Computed values

Formula, Symmetry, Case, Method, Remark, Principal ¹⁷O hyperfine value (smallest in size) [MHz], Principal ¹⁷O hyperfine value (middle in size) [MHz], Principal ¹⁷O hyperfine value (largest in size) [MHz], Core-polarization part of the isotropic ¹⁷O hyperfine coupling [MHz]
MgO, Fm-3m, "Ga on Mg's site next to a vacancy of Mg, charge 0, spin 1/2, about Cs symmetry, nucleus: O with 6 Mg at 2.08 to 2.14 Å, 2.93 Å from the atom with the most spin", hybrid DFT (HSE06), "HSE06, which gave the structure, may spread the hole too far", 3.00, 3.02, -14.0, 4.58
monoclinic zirconium oxide, P2₁/c, "Ge_Zr-Mg_Zr, charge -1, spin 1/2, about C1 symmetry, nucleus: O with 1 Ge at 1.85 Å and 1 Zr at 2.16 Å, with the most spin", hybrid DFT (HSE06), this charge is never the stable one, 39.4, 41.2, -244, 82.1
alpha-aluminium oxide, -, "Zn_Al-V_O, charge +2, spin 1/2, about C1 symmetry, nucleus: O with 3 Al at 1.84 to 2.03 Å and 1 Zn at 2.01 Å, 2.55 Å from the atom with the most spin", hybrid DFT (HSE06), -, 1.25, 1.78, -85.5, 24.1
HZO, Pc, "Y_Zr-V_O, polar orthorhombic phase, Hf and Zr in alternate (001) planes, charge 0, spin 1/2, on the O site with 1 Hf and 2 Zr at a mean 2.11 Å, about C1 symmetry, nucleus: O with 2 Hf at 2.04 to 2.13 Å and 1 Zr at 2.17 Å, 2.13 Å from the atom with the most spin", hybrid DFT (HSE06), -, -5.99, -6.14, -11.6, 1.04
monoclinic hafnium dioxide, P2₁/c, "Lu_Hf-Liᵢ, charge +1, spin 1/2, about C1 symmetry, nucleus: O with 2 Hf at 2.14 to 2.16 Å and 1 Lu at 2.31 Å, with the most spin", hybrid DFT (HSE06), -, 73.4, 73.7, -280, 99.7